crystal, symmetry, case, method, result, experimental value
hexagonal tungsten disulfide (WS2), P63/mmc, +2.4% biaxial strain in the (0001) plane, DFT-PBE, calculated bandgap energy 0.76 eV, "unstrained WS2 (2H, P63/mmc): band gap = 1.4 eV (bulk, indirect)"
CuZn5O6, P3m1, -, SevenNet-l3i5 (machine-learned potential), polycrystalline shear modulus in the Voigt-Reuss-Hill approximation 29.28 GPa; modulus of elasticity (Hill average) 81.55 GPa; C11 177.6 GPa; C12 117.9 GPa; C13 96.16 GPa; C33 166.2 GPa, -